Crystal & Space group & Theory & Volume [Å³/atom] \\
\hline
trigonal Bi$_{4}$Sb$_{2}$Se$_{9}$ & P$\bar{3}$m1 & r2SCAN+rVV10 & 28.4 \\